First-principles data

Calculations on Zn substituting for Fe in Hf2FeIr [P4/mmm] (1 in 8) with PBEsol+DMFT yield a largest lasting moment of a d shell in the paramagnet of 1.002 μB and a largest instantaneous moment of a d shell of 1.907 μB. With PBEsol+DMFT, we obtain for Pt substituting for Ir (site 2 of 2) in WFeIr6 [P4/mmm] (1 in 24) a largest lasting moment of a d shell in the paramagnet of 2.498 μB and a largest instantaneous moment of a d shell of 2.762 μB. With PBEsol+DMFT, we obtain for Cr at the Sn position in SnCd₂Se₄ [#82] (1 in every 5 substituted) a largest lasting moment of a d shell in the paramagnet of 2.319 μB and a largest instantaneous moment of a d shell of 2.737 μB. Calculations on a (112̄0)-oriented NiPdCo₂ surface [#187] (thickness t = 5.1 Å) with PBEsol+DMFT yield a largest lasting moment of a d shell in the paramagnet of 1.671 μB, a largest instantaneous moment of a d shell of 1.902 μB and a mass enhancement of the quasiparticles of 4.392. Calculations on CoTa₂Ti₂ [#139] with PBEsol+DMFT yield a largest lasting moment of a d shell in the paramagnet of 0.273 μB and a largest instantaneous moment of a d shell of 1.626 μB. Calculations on a (110)-oriented Sn₄MnTe₅ surface [#79] (thickness t = 6.9 Å) with PBEsol+DMFT (remark: not the ground state) yield a largest lasting moment of a d shell in the paramagnet of 4.796 μB and a largest instantaneous moment of a d shell of 4.818 μB. With PBEsol+DMFT, we obtain for a (101)-oriented Al₃ZnRu₂ surface [#123] (thickness t = 5.8 Å) a largest lasting moment of a d shell in the paramagnet of 0.166 μB, a largest instantaneous moment of a d shell of 1.417 μB and a mass enhancement of the quasiparticles of 1.135. Calculations on Cr at the In position in corundum-type In₂S₃ (1 in every 12 substituted) with PBEsol+DMFT yield a largest lasting moment of a d shell in the paramagnet of 3.141 μB and a largest instantaneous moment of a d shell of 3.347 μB. With PBEsol+DMFT, we obtain for a neutral Ta antisite on the Ga site in GaCuRhTa [#216] (32-atom supercell) a largest lasting moment of a d shell in the paramagnet of 0.059 μB and a largest instantaneous moment of a d shell of 1.245 μB. With PBEsol+DMFT, we obtain for Pd₂Se₃ [#63] a largest lasting moment of a d shell in the paramagnet of 0.029 μB and a largest instantaneous moment of a d shell of 0.806 μB. Calculations on Cs4CdFeF8 [Cmmm] with PBEsol+DMFT yield a largest lasting moment of a d shell in the paramagnet of 3.920 μB and a largest instantaneous moment of a d shell of 3.930 μB. Calculations on the (001) surface of LaCrS3 [Pnma] (19.4 Å film) with PBEsol+DMFT yield a largest lasting moment of a d shell in the paramagnet of 3.140 μB and a largest instantaneous moment of a d shell of 3.348 μB.